PtCoY2B [P4/mmm], -1.5% biaxial strain in the (110) plane; MACE-MPA-0 (machine-learned potential) (remark: without LO-TO splitting); highest phonon wavenumber at q = 0 (without LO–TO splitting): 760 cm⁻¹